Calculated properties

HCN on Ir(111)
functional: rev-vdW-DF2
ΔZPE_ads: 0.06 eV
net QTAIM charge on the adsorbate: -0.51 e
adsorption-induced work function change at a coverage of one adsorbate per 1.03 nm²: -0.22 eV
highest harmonic vibrational frequency of the adsorbate: 3006 cm-1

fivefold-coordinated site on the α-AlF$_{3}$ (01$\bar{1}$2) surface, reaction Al(NH2)2* + F* + NH3(g) → Al(NH2)3* + HF(g) at a top Al atom (originally bonded to 5 F), cell area 1.92 nm²
functional: HSE06-D3(BJ)//r2SCAN+rVV10
remark: not checked against measurements; a state may be metastable
reaction energy of the ligand's uptake: 1.29 eV